At the r²SCAN+rVV10 level, Na2CrF4 in P21/c shows a maximum site-projected spin moment of 3.277 μ_B.

At the HISS level, a neutral Fe-on-Ni antisite (site 1 of 2) in FePdNi6 in P-6m2 (24-atom cell) shows a maximum site-projected spin moment of 3.355 μ_B.